[r2SCAN+rVV10] Ge3As2Se3 (C2): calculated density = 5.04 g cm⁻³, decomposition energy ΔE_d (compound minus competing phases) = 39 meV atom⁻¹, atomization energy per atom = 3.48 eV/atom